{"compound": "GaSc2Ge", "space_group": "No. 38", "method": "r2SCAN", "elastic constant C44 [GPa]": 54.0, "elastic constant C55 [GPa]": 47.9, "elastic constant C66 [GPa]": 95.9}